With HSE06 hybrid DFT, we obtain for Ru2Si (ruthenium silicide) [Pnma, no. 62] (remark: not checked against measurements) a ballistic conductance per area (across the (001) plane) of 0.522 ×10¹⁵ S/m², a ballistic conductance per area (across the (100) plane) of 0.440 ×10¹⁵ S/m², a ballistic conductance per area (across the (010) plane) of 0.761 ×10¹⁵ S/m², a ballistic conductance per area (across the (110) plane) of 0.652 ×10¹⁵ S/m², a ballistic conductance per area (across the (101) plane) of 0.500 ×10¹⁵ S/m² and a ballistic conductance per area (across the (011) plane) of 0.710 ×10¹⁵ S/m².
With LAK, we obtain for LuGe2 [Cmcm] (r2SCAN structure, axes c < a < b) a ballistic conductance per area (across the (111) plane) of 0.630 ×10¹⁵ S/m².
Calculations on BaAl2Si2 [Cmcm] (r2SCAN structure, axes a < c < b) with r2SCAN meta-GGA yield a ballistic conductance per area (across the (001) plane) of 0.111 ×10¹⁵ S/m², a ballistic conductance per area (across the (100) plane) of 0.151 ×10¹⁵ S/m², a ballistic conductance per area (across the (010) plane) of 0.132 ×10¹⁵ S/m², a ballistic conductance per area (across the (110) plane) of 0.150 ×10¹⁵ S/m², a ballistic conductance per area (across the (101) plane) of 0.147 ×10¹⁵ S/m² and a ballistic conductance per area (across the (011) plane) of 0.121 ×10¹⁵ S/m².
With LAK, we obtain for YPd2Si2 [I4/mmm] (r2SCAN structure) a ballistic conductance per area (across the (001) plane) of 0.822 ×10¹⁵ S/m², a ballistic conductance per area (across the (100) plane) of 0.560 ×10¹⁵ S/m², a ballistic conductance per area (across the (110) plane) of 0.543 ×10¹⁵ S/m², a ballistic conductance per area (across the (101) plane) of 0.623 ×10¹⁵ S/m² and a ballistic conductance per area (across the (111) plane) of 0.569 ×10¹⁵ S/m².
With r2SCAN+SOC, we obtain for the Ti-Ni-In compound Ti2Ni2In [P42/mnm, no. 136] (crystal structure from r2SCAN) a ballistic conductance per area (across the (001) plane) of 0.660 ×10¹⁵ S/m², a ballistic conductance per area (across the (100) plane) of 0.323 ×10¹⁵ S/m², a ballistic conductance per area (across the (110) plane) of 0.297 ×10¹⁵ S/m², a ballistic conductance per area (across the (101) plane) of 0.553 ×10¹⁵ S/m² and a ballistic conductance per area (across the (111) plane) of 0.494 ×10¹⁵ S/m².
Calculations on LaIrGe (lanthanum iridium germanide) [I41md, no. 109] (crystal structure from r2SCAN) with LAK yield a ballistic conductance per area (across the (001) plane) of 0.168 ×10¹⁵ S/m², a ballistic conductance per area (across the (100) plane) of 0.219 ×10¹⁵ S/m², a ballistic conductance per area (across the (110) plane) of 0.217 ×10¹⁵ S/m², a ballistic conductance per area (across the (101) plane) of 0.222 ×10¹⁵ S/m² and a ballistic conductance per area (across the (111) plane) of 0.220 ×10¹⁵ S/m².
With DFT (PBEsol), we obtain for the Li-Pt-Ga compound LiPtGa2 [Fm-3m, no. 225] (remark: not checked against measurements) a ballistic conductance per area (across the (001) plane) of 0.683 ×10¹⁵ S/m², a ballistic conductance per area (across the (110) plane) of 0.669 ×10¹⁵ S/m², a ballistic conductance per area (across the (111) plane) of 0.692 ×10¹⁵ S/m² and a ballistic conductance per area (mean over all planes) of 0.681 ×10¹⁵ S/m².
Calculations on rock-salt tin arsenide with TASK (remark: not checked against measurements) yield a ballistic conductance per area (across the (001) plane) of 0.677 ×10¹⁵ S/m², a ballistic conductance per area (across the (110) plane) of 0.778 ×10¹⁵ S/m², a ballistic conductance per area (across the (111) plane) of 0.824 ×10¹⁵ S/m² and a ballistic conductance per area (mean over all planes) of 0.766 ×10¹⁵ S/m².
With HSE06 hybrid DFT, we obtain for Ba2Pd5Ge4 (barium palladium germanide) [Cmce, no. 64] (r2SCAN-relaxed structure, c < a < b) a ballistic conductance per area (across the (111) plane) of 0.296 ×10¹⁵ S/m².
Calculations on Mg2Ir5ZnB2 (magnesium iridium zinc boride) [P4/mbm, no. 127] (crystal structure from r2SCAN) with LAK yield a ballistic conductance per area (across the (001) plane) of 0.833 ×10¹⁵ S/m², a ballistic conductance per area (across the (100) plane) of 0.423 ×10¹⁵ S/m², a ballistic conductance per area (across the (110) plane) of 0.393 ×10¹⁵ S/m², a ballistic conductance per area (across the (101) plane) of 0.809 ×10¹⁵ S/m² and a ballistic conductance per area (across the (111) plane) of 0.790 ×10¹⁵ S/m².
With r2SCAN meta-GGA, we obtain for skutterudite Ru4LaP12 (crystal structure from r2SCAN) a ballistic conductance per area (across the (001) plane) of 0.139 ×10¹⁵ S/m², a ballistic conductance per area (across the (110) plane) of 0.149 ×10¹⁵ S/m² and a ballistic conductance per area (across the (111) plane) of 0.155 ×10¹⁵ S/m².
With r2SCAN+SOC, we obtain for Nb5Pd4As4 (niobium palladium arsenide) [I4/m, no. 87] (crystal structure from r2SCAN) a ballistic conductance per area (across the (001) plane) of 0.324 ×10¹⁵ S/m², a ballistic conductance per area (across the (100) plane) of 0.271 ×10¹⁵ S/m², a ballistic conductance per area (across the (110) plane) of 0.269 ×10¹⁵ S/m², a ballistic conductance per area (across the (101) plane) of 0.320 ×10¹⁵ S/m² and a ballistic conductance per area (across the (111) plane) of 0.315 ×10¹⁵ S/m².
With r2SCAN+SOC, we obtain for the Hg-Tl compound HgTl [Pm-3m, no. 221] (crystal structure from r2SCAN) a ballistic conductance per area (across the (001) plane) of 0.804 ×10¹⁵ S/m², a ballistic conductance per area (across the (110) plane) of 0.844 ×10¹⁵ S/m² and a ballistic conductance per area (across the (111) plane) of 0.846 ×10¹⁵ S/m².
With r2SCAN meta-GGA, we obtain for LuNi2Ge2 (lutetium nickel germanide) [I4/mmm, no. 139] (crystal structure from r2SCAN) a ballistic conductance per area (across the (001) plane) of 0.774 ×10¹⁵ S/m², a ballistic conductance per area (across the (100) plane) of 0.643 ×10¹⁵ S/m², a ballistic conductance per area (across the (110) plane) of 0.622 ×10¹⁵ S/m², a ballistic conductance per area (across the (101) plane) of 0.685 ×10¹⁵ S/m² and a ballistic conductance per area (across the (111) plane) of 0.646 ×10¹⁵ S/m².
Calculations on the Zr-Ir-Sn compound ZrIrSn [P-62c, no. 190] (crystal structure from r2SCAN) with HSE06 hybrid DFT yield a ballistic conductance per area (across the (0001) plane) of 0.295 ×10¹⁵ S/m², a ballistic conductance per area (across the (10-10) plane) of 0.125 ×10¹⁵ S/m², a ballistic conductance per area (across the (11-20) plane) of 0.126 ×10¹⁵ S/m² and a ballistic conductance per area (across the (10-11) plane) of 0.207 ×10¹⁵ S/m².
Calculations on the Hf-Cd compound HfCd [P4/nmm, no. 129] (crystal structure from r2SCAN) with r2SCAN meta-GGA yield a ballistic conductance per area (across the (001) plane) of 0.392 ×10¹⁵ S/m², a ballistic conductance per area (across the (100) plane) of 0.472 ×10¹⁵ S/m², a ballistic conductance per area (across the (110) plane) of 0.517 ×10¹⁵ S/m², a ballistic conductance per area (across the (101) plane) of 0.476 ×10¹⁵ S/m² and a ballistic conductance per area (across the (111) plane) of 0.523 ×10¹⁵ S/m².
With r2SCAN+SOC, we obtain for the Li-Rh-In compound Li2RhIn [F-43m, no. 216] (crystal structure from r2SCAN) a ballistic conductance per area (across the (001) plane) of 0.722 ×10¹⁵ S/m², a ballistic conductance per area (across the (110) plane) of 0.680 ×10¹⁵ S/m² and a ballistic conductance per area (across the (111) plane) of 0.684 ×10¹⁵ S/m².
With r2SCAN+SOC, we obtain for Y3Ge4 (yttrium germanide) [Cmcm, no. 63] (crystal structure from r²SCAN, cell edges a, b, c in order of increasing length) a ballistic conductance per area (across the (001) plane) of 0.272 ×10¹⁵ S/m², a ballistic conductance per area (across the (100) plane) of 0.286 ×10¹⁵ S/m², a ballistic conductance per area (across the (010) plane) of 0.222 ×10¹⁵ S/m², a ballistic conductance per area (across the (110) plane) of 0.281 ×10¹⁵ S/m², a ballistic conductance per area (across the (101) plane) of 0.285 ×10¹⁵ S/m² and a ballistic conductance per area (across the (011) plane) of 0.230 ×10¹⁵ S/m².
Calculations on Rh6Sn5B2 (rhodium tin boride) [P-62m, no. 189] (crystal structure from r2SCAN) with HSE06 hybrid DFT yield a ballistic conductance per area (across the (0001) plane) of 0.346 ×10¹⁵ S/m², a ballistic conductance per area (across the (10-10) plane) of 0.305 ×10¹⁵ S/m², a ballistic conductance per area (across the (11-20) plane) of 0.313 ×10¹⁵ S/m² and a ballistic conductance per area (across the (10-11) plane) of 0.323 ×10¹⁵ S/m².
Calculations on ScAuGe (scandium gold germanide) [P63mc, no. 186] (crystal structure from r2SCAN) with DFT (PBEsol) yield a ballistic conductance per area (across the (0001) plane) of 0.0738 ×10¹⁵ S/m², a ballistic conductance per area (across the (10-10) plane) of 0.0744 ×10¹⁵ S/m², a ballistic conductance per area (across the (11-20) plane) of 0.0734 ×10¹⁵ S/m² and a ballistic conductance per area (across the (10-11) plane) of 0.0759 ×10¹⁵ S/m².
Calculations on the Zr-Ni-Sn compound Zr2Ni2Sn [P42/mnm, no. 136] (crystal structure from r2SCAN) with LAK yield a ballistic conductance per area (across the (001) plane) of 0.347 ×10¹⁵ S/m², a ballistic conductance per area (across the (100) plane) of 0.250 ×10¹⁵ S/m², a ballistic conductance per area (across the (110) plane) of 0.237 ×10¹⁵ S/m², a ballistic conductance per area (across the (101) plane) of 0.310 ×10¹⁵ S/m² and a ballistic conductance per area (across the (111) plane) of 0.295 ×10¹⁵ S/m².
Calculations on the Ca-Au compound Ca3Au4 [R-3, no. 148] (crystal structure from r2SCAN) with DFT (PBEsol) yield a ballistic conductance per area (across the (0001) plane) of 0.350 ×10¹⁵ S/m², a ballistic conductance per area (across the (10-10) plane) of 0.317 ×10¹⁵ S/m², a ballistic conductance per area (across the (11-20) plane) of 0.315 ×10¹⁵ S/m² and a ballistic conductance per area (across the (10-11) plane) of 0.349 ×10¹⁵ S/m².
Calculations on cubic Sn3Y (crystal structure from r2SCAN) with HSE06 hybrid DFT yield a ballistic conductance per area (across the (001) plane) of 0.840 ×10¹⁵ S/m², a ballistic conductance per area (across the (110) plane) of 0.810 ×10¹⁵ S/m² and a ballistic conductance per area (across the (111) plane) of 0.804 ×10¹⁵ S/m².
With r2SCAN meta-GGA, we obtain for the Pt-Al compound Pt2Al3 [P-3m1, no. 164] (remark: not checked against measurements) a ballistic conductance per area (across the (0001) plane) of 0.321 ×10¹⁵ S/m², a ballistic conductance per area (across the (10-10) plane) of 0.483 ×10¹⁵ S/m², a ballistic conductance per area (across the (11-20) plane) of 0.486 ×10¹⁵ S/m², a ballistic conductance per area (across the (10-11) plane) of 0.440 ×10¹⁵ S/m² and a ballistic conductance per area (mean over all planes) of 0.436 ×10¹⁵ S/m².
Calculations on Hf4NiP (hafnium nickel phosphide) [P4/mcc, no. 124] (crystal structure from r2SCAN) with DFT (PBEsol) yield a ballistic conductance per area (across the (001) plane) of 0.508 ×10¹⁵ S/m², a ballistic conductance per area (across the (100) plane) of 0.368 ×10¹⁵ S/m², a ballistic conductance per area (across the (110) plane) of 0.378 ×10¹⁵ S/m², a ballistic conductance per area (across the (101) plane) of 0.474 ×10¹⁵ S/m² and a ballistic conductance per area (across the (111) plane) of 0.455 ×10¹⁵ S/m².
With DFT (PBEsol), we obtain for zvyagintsevite (PbPd3) (crystal structure from r2SCAN) a ballistic conductance per area (across the (001) plane) of 0.0961 ×10¹⁵ S/m², a ballistic conductance per area (across the (110) plane) of 0.107 ×10¹⁵ S/m² and a ballistic conductance per area (across the (111) plane) of 0.106 ×10¹⁵ S/m².
Calculations on HfCuSi2 (hafnium copper silicide) [P4/nmm, no. 129] (crystal structure from r2SCAN) with r2SCAN+SOC yield a ballistic conductance per area (across the (001) plane) of 0.400 ×10¹⁵ S/m², a ballistic conductance per area (across the (100) plane) of 0.553 ×10¹⁵ S/m², a ballistic conductance per area (across the (110) plane) of 0.511 ×10¹⁵ S/m², a ballistic conductance per area (across the (101) plane) of 0.543 ×10¹⁵ S/m² and a ballistic conductance per area (across the (111) plane) of 0.513 ×10¹⁵ S/m².
Calculations on the Ta-Ga compound Ta6Ga5 [P63/mmc, no. 194] (crystal structure from r2SCAN) with DFT (PBEsol) yield a ballistic conductance per area (across the (0001) plane) of 0.399 ×10¹⁵ S/m², a ballistic conductance per area (across the (10-10) plane) of 0.314 ×10¹⁵ S/m², a ballistic conductance per area (across the (11-20) plane) of 0.316 ×10¹⁵ S/m² and a ballistic conductance per area (across the (10-11) plane) of 0.385 ×10¹⁵ S/m².
Calculations on NiSi2P3 [Imm2] (r2SCAN structure, axes a < c < b) with DFT (PBEsol) yield a ballistic conductance per area (across the (111) plane) of 0.286 ×10¹⁵ S/m².
With HSE06 hybrid DFT, we obtain for Zr3Al4C6 [R-3m] (r2SCAN structure) a ballistic conductance per area (across the (0001) plane) of 0.0678 ×10¹⁵ S/m², a ballistic conductance per area (across the (10-10) plane) of 0.218 ×10¹⁵ S/m², a ballistic conductance per area (across the (11-20) plane) of 0.221 ×10¹⁵ S/m² and a ballistic conductance per area (across the (10-11) plane) of 0.217 ×10¹⁵ S/m².
Calculations on SrAu5 [P6/mmm] with TASK (remark: not checked against measurements) yield a ballistic conductance per area (across the (0001) plane) of 0.742 ×10¹⁵ S/m², a ballistic conductance per area (across the (10-10) plane) of 0.506 ×10¹⁵ S/m², a ballistic conductance per area (across the (11-20) plane) of 0.526 ×10¹⁵ S/m², a ballistic conductance per area (across the (10-11) plane) of 0.688 ×10¹⁵ S/m² and a ballistic conductance per area (mean over all planes) of 0.616 ×10¹⁵ S/m².
Calculations on strontium digallide [P6/mmm, no. 191] (crystal structure from r2SCAN) with LAK yield a ballistic conductance per area (across the (0001) plane) of 0.227 ×10¹⁵ S/m², a ballistic conductance per area (across the (10-10) plane) of 0.400 ×10¹⁵ S/m², a ballistic conductance per area (across the (11-20) plane) of 0.397 ×10¹⁵ S/m² and a ballistic conductance per area (across the (10-11) plane) of 0.350 ×10¹⁵ S/m².